DFT results

| Compound | Symmetry | Method | Calculated band gap [eV] |
|---|---|---|---|
| CoRb3H6 | Fm-3m, no. 225 | optB86b-vdW | 1.95 |